Relaxed structures from a DFT study of interstitial O near the interface of amorphous ZrO2 on amorphous Al2O3

They can include metastable forms and reference structures, such as a clean host or a free molecule. Learned potentials proposed many of the starting structures, and made any amorphous part.

A periodic cell (Al52O159Zr40, charge -1, net moment 1 μB), relaxed in r2SCAN:
251
Lattice="11 0 0 0 11 0 0 0 23.5601" pbc="T T T"
O 0.699 4.634 0.1
Zr 10.894 6.658 0.105
Zr 4.638 2.229 0.428
Zr 1.253 9.698 0.44
O 2.474 0.347 0.532
O 3.716 5.499 0.527
O 6.833 7.168 0.488
O 9.719 3.006 0.565
Zr 8.197 1.721 0.778
O 9.676 7.996 1.114
Zr 7.839 8.854 1.075
Zr 4.442 10.041 1.053
O 1.283 7.748 1.419
O 4.272 7.811 1.441
O 8.491 10.867 1.465
O 7.382 4.974 1.613
O 0.996 2.062 1.725
Zr 5.364 5.825 1.891
O 6.19 9.785 1.882
O 4.415 1.061 2.042
O 4.983 3.682 1.974
O 10.143 5.726 2.103
Zr 10.991 3.864 2.188
O 0.497 10.06 2.331
O 7.02 1.669 2.592
O 3.077 9.862 2.58
Zr 2.094 0.727 2.823
Zr 10.621 8.26 2.931
O 1.646 4.401 3.07
Zr 2.93 7.914 3.233
O 8.456 9.01 3.154
Zr 8.342 5.376 3.364
O 3.943 6.161 3.386
O 6.683 6.748 3.353
Zr 7.422 10.821 3.443
Zr 5.258 2.418 3.585
O 9.54 3.628 3.664
O 1.177 7.11 3.945
O 3.349 1.652 4.158
O 6.976 3.954 4.222
O 9.064 0.732 4.282
O 9.441 7.016 4.34
O 1.024 0.798 4.534
O 6.091 9.633 4.524
Zr 2.733 4.928 4.607
O 4.477 3.929 4.718
Zr 7.5 7.979 4.884
O 10.974 9.081 4.882
Zr 8.374 2.539 5.062
O 3.437 8.457 5.074
O 6.494 1.496 5.165
Zr 10.425 10.863 5.569
O 1.797 3.39 5.65
O 7.562 6.021 5.719
O 8.551 9.584 5.748
Zr 0.114 7.178 5.785
Zr 2.39 1.428 6.042
Zr 5.888 4.777 6.008
O 1.7 5.897 6.128
Zr 4.798 9.44 6.161
O 4.206 0.412 6.302
O 10.086 2.026 6.319
O 10.229 5.419 6.454
O 4.22 5.943 6.484
O 7.759 3.536 6.731
O 6.473 8.291 6.659
O 1.365 10.866 6.822
O 4.904 3.241 7.188
Zr 0.717 4.143 7.214
Zr 5.812 1.384 7.427
O 1.045 8.046 7.406
O 7.827 0.784 7.606
Zr 8.482 5.359 7.611
O 9.98 10.463 7.612
Zr 2.896 6.878 7.71
Zr 7.87 9.548 7.664
O 1.609 2.365 7.931
O 8.957 7.54 7.913
O 6.427 5.311 8.015
O 3.72 8.746 7.964
O 5.856 10.333 7.969
Zr 9.555 1.611 8.271
O 10.012 3.76 8.447
O 1.57 5.425 8.543
Zr 0.776 9.837 8.456
O 3.972 0.995 8.885
Zr 5.096 4.188 9.025
O 6.185 2.389 9.236
O 4.109 6.046 9.423
O 0.049 0.763 9.534
Zr 4.323 10.052 9.539
O 8.608 5.59 9.644
O 8.485 9.515 9.655
Zr 2.242 1.762 9.798
O 3.227 3.64 9.81
O 2.205 10.408 9.857
Zr 9.44 7.509 9.971
O 8.944 2.168 10.136
O 5.829 8.498 10.145
O 0.091 8.701 10.059
O 2.311 7.404 10.274
Zr 2.127 5.33 10.51
Zr 9.626 4.058 10.628
O 0.832 3.695 10.65
O 5.79 10.959 10.737
Zr 5.623 1.905 11.141
O 5.615 4.055 11.071
O 10.679 6.072 11.1
Zr 4.517 7.266 11.067
Zr 7.27 9.663 11.245
Zr 10.177 0.833 11.464
O 3.703 1.602 11.475
O 3.709 9.097 11.467
O 8.427 7.877 11.644
Zr 1.584 8.944 11.577
O 1.284 1.413 11.783
O 8.191 0.39 11.975
O 8.258 4.443 12.162
O 3.278 5.913 12.2
O 6.184 6.568 12.221
O 10.182 2.711 12.288
Al 6.541 4.838 12.283
O 10.938 10.084 12.302
Al 0.889 3.152 12.375
Al 2.736 1.201 12.929
Al 10.797 6.273 12.874
O 6.446 2.112 12.979
O 1.162 7.447 13.032
O 0.711 4.775 13.196
Al 7.551 7.357 13.154
O 6.962 9.111 13.221
O 2.114 10.435 13.394
Al 8.101 1.343 13.549
O 2.233 2.883 13.549
O 9.124 6.307 13.688
Al 2.773 6.573 13.806
O 4.231 0.621 13.859
O 9.805 0.717 13.878
O 6.63 4.626 14.043
Al 8.417 4.542 14.124
O 3.572 8.171 14.149
Al 0.313 10.649 14.056
Al 5.606 1.513 14.44
Al 3.572 9.984 14.437
O 8.641 2.812 14.479
O 4.394 5.859 14.676
O 7.025 0.468 14.756
Al 1.538 4.046 14.839
O 6.784 7.292 14.918
Al 6.861 9.703 14.884
O 0.862 1.161 15.066
Al 10.223 2.091 15.09
O 1.963 5.789 15.238
Al 4.924 7.524 15.197
Al 5.418 4.609 15.305
O 10.831 3.799 15.447
O 10.815 9.61 15.396
O 5.19 9.477 15.466
O 5.213 2.825 15.559
O 8.233 9.156 15.852
O 8.416 5.181 15.959
O 3.018 10.708 15.966
Al 8.203 7.275 16.089
Al 2.18 1.272 16.231
O 2.377 3.133 16.172
O 9.984 7.041 16.341
O 9.653 1.195 16.515
Al 10.211 5.127 16.576
Al 9.34 10.395 16.554
Al 0.049 8.414 16.672
O 4.331 7.378 16.861
Al 2.216 6.182 16.983
O 5.866 4.853 17.056
Al 4.349 10.241 17.169
O 5.238 0.713 17.346
Al 5.483 2.377 17.319
O 1.612 7.857 17.329
Al 7.649 4.555 17.487
O 0.688 5.407 17.492
O 7.231 2.767 17.552
O 7.337 7.139 17.662
Al 8.539 1.621 17.785
O 10.379 9.67 17.821
O 8.043 10.939 17.825
O 2.447 1.486 17.942
Al 2.524 3.329 17.963
O 9.532 4.204 18.034
Al 5.615 7.614 18.008
O 3.174 5.139 18.052
O 5.578 9.34 18.242
O 2.981 10.023 18.405
O 4.379 3.125 18.552
Al 4.886 4.937 18.612
Al 2.124 8.608 18.857
Al 6.973 10.157 18.942
O 1.122 3.482 19.116
Al 0.088 4.97 19.16
O 7.591 5.026 19.224
O 5.305 6.546 19.343
O 9.754 6.648 19.262
O 9.176 1.969 19.367
Al 8.009 6.858 19.392
Al 2.701 0.478 19.452
Al 10.711 10.309 19.456
O 7.781 8.765 19.698
O 0.885 0.554 19.801
Al 8.783 3.751 19.778
O 0.646 8.86 19.824
O 1.13 6.175 20.068
O 3.053 7.917 20.152
O 6.757 0.379 20.286
Al 10.88 7.378 20.338
Al 0.981 2.264 20.387
O 5.301 4.395 20.418
O 2.736 2.001 20.464
Al 3.927 3.232 20.645
O 9.507 10.683 20.645
O 10.191 4.271 20.713
O 3.785 10.648 20.743
Al 8.346 1.163 20.785
Al 2.629 6.348 20.991
O 7.833 2.943 21.068
Al 5.711 6.034 21.138
O 7.283 6.879 21.133
Al 3.995 8.897 21.33
Al 5.327 0.254 21.44
O 2.942 4.594 21.379
Al 7.303 8.625 21.404
O 5.035 2.204 21.617
O 5.703 9.326 21.591
Al 6.382 3.393 21.85
O 4.355 6.968 21.9
O 10.133 7.299 21.902
O 0.483 2.521 22.073
Al 9.73 10.435 22.424
O 8.576 0.899 22.53
Al 10.315 3.875 22.558
O 6.313 5.006 22.562
O 0.017 9.034 22.567
O 1.912 6.599 22.655
O 8.284 9.308 22.683
O 9.277 5.327 23.037
O 3.203 8.989 23.03
Al 2.455 4.628 23.144
O 5.19 0.316 23.225
O 0.088 0.277 23.301
O 2.789 2.886 23.444
Al 1.277 1.67 23.518
O 6.604 2.653 23.513
Al 7.639 5.658 23.529
Al 3.447 7.188 23.5

A periodic cell (Al52O159Zr40), relaxed in r2SCAN:
251
Lattice="11 0 0 0 11 0 0 0 23.5601" pbc="T T T"
O 0.721 4.557 0.136
Zr 10.972 6.553 0.24
Zr 4.65 2.227 0.435
O 9.666 3.067 0.541
O 3.715 5.46 0.533
O 6.946 7.195 0.507
Zr 1.198 9.648 0.481
O 2.408 0.269 0.571
Zr 8.179 1.74 0.78
O 9.883 8.165 1.033
Zr 7.922 8.884 1.055
Zr 4.459 10.01 1.059
O 1.396 7.692 1.422
O 4.317 7.782 1.434
O 8.547 10.892 1.449
O 7.441 4.971 1.601
O 0.933 2.009 1.711
O 6.245 9.793 1.827
Zr 5.378 5.8 1.886
O 4.384 1.051 2.031
O 5.008 3.672 1.986
O 10.209 5.781 2.091
Zr 0.008 3.815 2.204
O 0.567 10.017 2.366
O 6.992 1.629 2.562
O 3.148 9.842 2.627
Zr 2.109 0.691 2.826
Zr 10.621 8.206 2.978
O 1.644 4.365 3.079
O 8.485 8.965 3.123
Zr 2.958 7.894 3.253
Zr 8.314 5.352 3.399
O 3.947 6.128 3.374
O 6.666 6.711 3.36
Zr 7.441 10.806 3.451
Zr 5.254 2.386 3.593
O 9.544 3.628 3.655
O 1.189 7.099 3.963
O 9.091 0.733 4.24
O 3.352 1.632 4.159
O 6.98 3.926 4.217
O 9.44 6.985 4.343
O 1.031 0.786 4.528
O 6.084 9.593 4.484
Zr 2.743 4.912 4.624
O 4.48 3.901 4.72
Zr 7.494 7.965 4.88
O 10.954 9.055 4.892
O 6.523 1.449 5.128
Zr 8.383 2.517 5.067
O 3.443 8.411 5.107
Zr 10.429 10.86 5.561
O 1.806 3.377 5.656
O 7.564 5.996 5.697
O 8.521 9.614 5.704
Zr 0.114 7.16 5.827
Zr 2.396 1.411 6.05
Zr 5.884 4.759 6.013
O 1.702 5.885 6.137
Zr 4.806 9.429 6.159
O 4.216 0.399 6.292
O 10.081 2 6.312
O 10.234 5.387 6.441
O 4.215 5.912 6.475
O 6.484 8.277 6.647
O 7.762 3.517 6.726
O 1.361 10.851 6.813
O 4.913 3.226 7.191
Zr 0.729 4.131 7.226
O 1.057 8.04 7.415
Zr 5.807 1.369 7.455
O 7.824 0.778 7.614
Zr 8.488 5.344 7.605
Zr 7.878 9.55 7.648
O 9.974 10.448 7.596
Zr 2.906 6.874 7.713
O 1.604 2.346 7.931
O 8.994 7.527 7.872
O 6.432 5.302 8.004
O 3.735 8.737 7.96
O 5.863 10.312 7.961
Zr 9.555 1.606 8.276
O 10.014 3.75 8.443
O 1.57 5.426 8.545
Zr 0.77 9.838 8.463
O 3.979 0.984 8.869
Zr 5.101 4.183 9.032
O 6.189 2.383 9.245
O 4.115 6.043 9.423
O 0.038 0.747 9.531
Zr 4.324 10.04 9.541
O 8.609 5.588 9.632
O 8.478 9.493 9.635
Zr 2.251 1.759 9.8
O 3.228 3.637 9.795
O 2.206 10.409 9.85
Zr 9.441 7.502 9.961
O 8.945 2.169 10.137
O 5.825 8.494 10.148
O 0.09 8.696 10.058
O 2.315 7.403 10.267
Zr 2.131 5.33 10.51
Zr 9.626 4.06 10.633
O 0.834 3.7 10.65
O 5.795 10.957 10.724
O 5.615 4.049 11.074
O 10.671 6.072 11.101
Zr 4.517 7.263 11.073
Zr 5.639 1.897 11.153
Zr 7.273 9.66 11.238
Zr 10.177 0.837 11.469
O 3.712 1.605 11.466
O 3.707 9.098 11.467
O 8.427 7.873 11.636
Zr 1.583 8.943 11.578
O 1.291 1.42 11.776
O 8.188 0.391 11.973
O 8.258 4.449 12.165
O 3.272 5.914 12.2
O 6.182 6.564 12.222
O 10.186 2.716 12.287
Al 6.538 4.833 12.29
O 10.944 10.091 12.298
Al 0.893 3.157 12.376
Al 2.744 1.207 12.923
Al 10.792 6.276 12.876
O 6.456 2.123 12.987
O 1.159 7.449 13.03
Al 7.549 7.358 13.149
O 0.707 4.778 13.204
O 6.956 9.111 13.211
O 2.116 10.447 13.396
Al 8.105 1.347 13.552
O 2.235 2.886 13.552
O 9.12 6.316 13.694
O 4.245 0.622 13.842
Al 2.765 6.577 13.807
O 9.81 0.726 13.873
Al 8.415 4.548 14.131
O 6.626 4.625 14.052
Al 0.318 10.66 14.053
O 3.566 8.176 14.15
Al 5.61 1.518 14.44
Al 3.575 9.993 14.435
O 8.647 2.82 14.48
O 4.386 5.858 14.67
O 7.026 0.468 14.758
Al 1.536 4.059 14.841
O 6.774 7.298 14.917
Al 6.854 9.701 14.875
O 0.86 1.175 15.072
Al 10.226 2.103 15.092
O 1.957 5.801 15.246
Al 4.915 7.522 15.194
Al 5.404 4.608 15.305
O 10.814 9.616 15.383
O 10.833 3.811 15.467
O 5.184 9.482 15.47
O 5.203 2.819 15.569
O 8.229 9.156 15.841
O 8.418 5.192 15.964
O 3.036 10.745 15.96
Al 8.2 7.282 16.084
Al 2.181 1.297 16.23
O 2.381 3.156 16.179
O 9.979 7.052 16.364
O 9.646 1.201 16.509
Al 9.328 10.402 16.535
Al 10.22 5.15 16.587
Al 0.051 8.427 16.662
O 4.311 7.357 16.859
Al 2.234 6.199 16.986
O 5.845 4.859 17.06
Al 4.35 10.27 17.165
Al 5.481 2.396 17.332
O 1.616 7.874 17.322
O 5.256 0.727 17.403
O 7.232 2.796 17.54
Al 7.633 4.59 17.485
O 0.693 5.439 17.519
O 7.326 7.138 17.655
Al 8.517 1.628 17.762
O 10.36 9.678 17.802
O 8.025 10.948 17.811
O 2.451 1.504 17.943
Al 2.519 3.346 17.97
Al 5.601 7.617 17.997
O 9.541 4.265 18.065
O 3.17 5.152 18.083
O 5.552 9.34 18.221
O 2.984 10.04 18.399
O 4.381 3.14 18.586
Al 4.888 4.956 18.631
Al 2.138 8.622 18.843
Al 6.929 10.185 18.915
O 1.121 3.484 19.126
Al 0.084 4.959 19.171
O 7.563 5.045 19.226
O 9.141 1.998 19.343
Al 2.685 0.483 19.449
O 5.314 6.569 19.358
O 9.698 6.684 19.388
Al 7.957 6.883 19.404
Al 10.691 10.332 19.421
O 7.711 8.783 19.69
O 0.866 0.565 19.787
Al 8.764 3.773 19.767
O 0.646 8.885 19.779
O 1.091 6.16 20.124
O 3.019 7.906 20.167
O 6.713 0.383 20.284
Al 10.903 7.418 20.329
Al 0.972 2.263 20.392
O 2.725 1.994 20.473
O 5.288 4.42 20.454
Al 3.925 3.223 20.622
O 9.46 10.718 20.586
Al 8.294 1.201 20.746
O 10.184 4.243 20.723
O 3.741 10.638 20.759
O 7.799 2.97 21.047
Al 2.619 6.325 21.012
Al 5.703 6.056 21.166
O 7.276 6.907 21.163
Al 5.283 0.262 21.441
O 2.925 4.566 21.388
Al 7.251 8.657 21.394
Al 3.949 8.892 21.356
O 5.026 2.21 21.614
O 5.654 9.33 21.634
Al 6.36 3.42 21.846
O 4.322 6.956 21.922
O 10.436 7.72 22.036
O 0.464 2.483 22.087
O 10.958 9.053 22.341
Al 9.649 10.504 22.354
O 8.553 0.949 22.5
Al 10.319 3.865 22.547
O 6.342 5.031 22.585
O 8.286 9.33 22.638
O 1.89 6.549 22.682
O 9.363 5.453 22.971
O 3.148 8.96 23.057
O 0.078 0.176 23.234
O 5.141 0.321 23.227
Al 2.472 4.568 23.152
Al 1.263 1.616 23.512
O 6.596 2.663 23.499
O 2.78 2.821 23.458
Al 7.696 5.681 23.519
Al 3.41 7.162 23.54

A periodic cell (Al52O159Zr40, charge -2), relaxed in r2SCAN:
251
Lattice="11 0 0 0 11 0 0 0 23.5601" pbc="T T T"
Al 7.611 5.644 0.028
O 0.669 4.73 0.077
Zr 4.609 2.228 0.436
O 2.522 0.437 0.539
O 3.696 5.547 0.527
O 6.766 7.154 0.51
Zr 1.274 9.751 0.5
O 9.734 3.001 0.564
Zr 8.205 1.726 0.798
O 9.57 7.879 1.148
Zr 7.805 8.838 1.081
Zr 4.432 10.066 1.059
O 4.244 7.846 1.449
O 1.278 7.774 1.454
O 8.464 10.859 1.472
O 0.999 2.103 1.741
O 7.332 4.976 1.668
Zr 5.336 5.855 1.906
O 6.167 9.781 1.906
O 4.95 3.692 1.968
O 4.457 1.072 2.069
Zr 10.943 3.931 2.159
O 10.07 5.726 2.29
O 0.419 10.053 2.345
O 3.018 9.896 2.547
O 7.05 1.696 2.637
Zr 2.087 0.781 2.832
Zr 10.597 8.2 2.902
O 1.622 4.399 3.058
Zr 2.87 7.933 3.19
O 8.428 9.005 3.16
Zr 8.324 5.37 3.417
O 3.897 6.191 3.381
O 6.642 6.755 3.39
Zr 7.402 10.815 3.436
Zr 5.259 2.457 3.591
O 9.49 3.576 3.655
O 1.163 7.062 3.97
O 3.344 1.682 4.166
O 9.043 0.7 4.307
O 6.93 3.934 4.256
O 9.411 7.045 4.403
O 1.019 0.803 4.543
O 6.083 9.646 4.545
Zr 2.682 4.96 4.582
O 4.441 3.971 4.711
Zr 7.484 7.979 4.895
O 10.982 9.066 4.876
O 3.404 8.507 5.036
Zr 8.356 2.514 5.06
O 6.462 1.494 5.198
O 1.775 3.4 5.648
Zr 10.425 10.837 5.562
O 7.549 6.001 5.728
Zr 0.098 7.18 5.788
O 8.55 9.565 5.771
Zr 2.377 1.44 6.041
Zr 5.856 4.785 6.013
Zr 4.768 9.435 6.148
O 1.688 5.893 6.159
O 4.184 0.411 6.308
O 10.08 2.016 6.323
O 10.216 5.407 6.457
O 4.218 5.981 6.508
O 7.755 3.519 6.745
O 6.45 8.286 6.667
O 1.366 10.865 6.829
O 4.883 3.242 7.187
Zr 0.711 4.144 7.215
Zr 5.806 1.381 7.406
O 1.029 8.044 7.42
O 7.819 0.771 7.609
Zr 8.47 5.334 7.609
O 9.979 10.458 7.616
Zr 2.878 6.875 7.731
Zr 7.853 9.538 7.666
O 1.614 2.368 7.933
O 8.943 7.532 7.921
O 6.417 5.302 8.027
O 3.7 8.75 7.97
O 5.841 10.336 7.971
Zr 9.547 1.598 8.261
O 10.008 3.747 8.451
Zr 0.775 9.837 8.453
O 1.558 5.417 8.565
O 3.966 0.996 8.895
Zr 5.087 4.178 9.026
O 6.178 2.385 9.232
O 4.103 6.037 9.432
O 0.051 0.763 9.534
Zr 4.321 10.052 9.534
O 8.611 5.578 9.646
O 8.488 9.514 9.657
Zr 2.236 1.757 9.799
O 3.22 3.636 9.829
O 2.203 10.403 9.866
Zr 9.444 7.501 9.961
O 8.943 2.156 10.138
O 5.833 8.492 10.14
O 0.09 8.699 10.065
O 2.311 7.397 10.276
Zr 2.116 5.322 10.525
O 0.826 3.676 10.647
Zr 9.627 4.043 10.619
O 5.792 10.951 10.744
Zr 5.619 1.898 11.135
O 5.613 4.049 11.073
O 10.692 6.063 11.09
Zr 4.519 7.26 11.062
Zr 7.273 9.654 11.241
Zr 10.178 0.824 11.46
O 3.701 1.59 11.479
O 3.714 9.09 11.466
O 8.432 7.866 11.636
Zr 1.586 8.943 11.572
O 1.281 1.402 11.788
O 8.196 0.379 11.975
O 8.259 4.428 12.155
O 3.289 5.911 12.204
O 6.191 6.565 12.217
O 10.181 2.7 12.292
Al 6.545 4.833 12.276
O 10.938 10.076 12.307
Al 0.888 3.141 12.372
Al 2.735 1.193 12.931
Al 10.806 6.266 12.864
O 6.445 2.1 12.974
O 1.168 7.442 13.03
Al 7.562 7.349 13.149
O 0.727 4.772 13.175
O 6.981 9.105 13.222
O 2.119 10.425 13.388
Al 8.102 1.336 13.544
O 2.238 2.879 13.54
O 9.132 6.291 13.67
Al 2.785 6.571 13.805
O 4.228 0.62 13.868
O 9.805 0.708 13.883
O 6.639 4.628 14.035
Al 8.424 4.532 14.113
O 3.58 8.166 14.147
Al 0.315 10.641 14.056
Al 5.61 1.506 14.443
Al 3.576 9.976 14.433
O 8.638 2.803 14.479
O 4.409 5.864 14.683
O 7.032 0.462 14.751
Al 1.548 4.036 14.831
O 6.8 7.292 14.916
Al 6.877 9.699 14.883
O 0.872 1.153 15.054
Al 10.227 2.083 15.083
O 1.976 5.778 15.225
Al 4.938 7.529 15.198
Al 5.436 4.614 15.305
O 10.832 3.792 15.413
O 10.823 9.613 15.406
O 5.229 2.832 15.546
O 5.203 9.473 15.453
O 8.244 9.159 15.864
O 8.42 5.176 15.952
O 3.014 10.68 15.964
Al 8.213 7.275 16.094
Al 2.189 1.253 16.227
O 2.38 3.114 16.161
O 9.999 7.035 16.292
O 9.676 1.197 16.522
Al 10.207 5.113 16.556
Al 9.354 10.397 16.569
Al 0.051 8.406 16.674
O 4.35 7.407 16.863
O 5.89 4.856 17.049
Al 2.208 6.165 16.974
Al 4.365 10.223 17.161
O 5.245 0.704 17.277
Al 5.497 2.365 17.3
O 1.614 7.843 17.328
O 0.693 5.367 17.449
Al 7.667 4.534 17.485
O 7.241 2.751 17.552
O 7.347 7.142 17.665
Al 8.572 1.635 17.799
O 10.392 9.665 17.835
O 8.065 10.951 17.834
O 2.465 1.474 17.935
Al 2.547 3.314 17.953
O 9.534 4.145 18
O 3.188 5.125 18.018
Al 5.63 7.615 18.019
O 5.61 9.347 18.249
O 3.002 10.024 18.402
O 4.399 3.115 18.514
Al 4.893 4.921 18.6
Al 2.145 8.607 18.848
Al 7.011 10.152 18.956
O 1.135 3.468 19.1
Al 0.103 4.952 19.126
O 9.796 6.629 19.081
O 7.62 5.016 19.218
O 5.294 6.529 19.33
O 9.199 1.957 19.393
Al 8.062 6.846 19.379
Al 2.723 0.482 19.455
Al 10.733 10.307 19.48
O 7.851 8.77 19.692
O 0.908 0.559 19.805
Al 8.796 3.741 19.791
O 0.677 8.863 19.832
O 1.184 6.182 19.962
O 3.092 7.938 20.135
Al 10.887 7.348 20.213
O 6.793 0.387 20.29
Al 0.993 2.272 20.394
O 5.303 4.386 20.408
O 2.754 2.016 20.459
Al 3.924 3.253 20.698
O 10.198 4.302 20.693
O 3.822 10.664 20.731
O 9.557 10.673 20.7
Al 8.385 1.148 20.822
Al 2.64 6.374 20.96
O 7.857 2.935 21.095
Al 5.718 6.031 21.129
O 7.281 6.877 21.089
Al 4.031 8.907 21.324
Al 5.361 0.253 21.445
O 2.942 4.627 21.381
Al 7.348 8.613 21.392
O 5.043 2.213 21.64
O 5.745 9.333 21.558
O 10.094 7.117 21.669
Al 6.404 3.384 21.88
O 4.381 6.99 21.893
O 0.494 2.581 22.067
Al 9.781 10.413 22.492
O 8.582 0.874 22.565
Al 10.316 3.936 22.567
O 6.317 5.006 22.558
O 1.925 6.664 22.601
O 8.296 9.281 22.701
O 10.974 9.003 22.836
O 3.236 9.028 23.018
Al 2.423 4.692 23.148
O 9.235 5.317 23.123
O 5.216 0.313 23.228
O 0.134 0.341 23.292
O 2.785 2.95 23.444
Zr 10.816 6.837 23.408
Al 1.281 1.724 23.526
O 6.6 2.652 23.545
Al 3.446 7.228 23.482
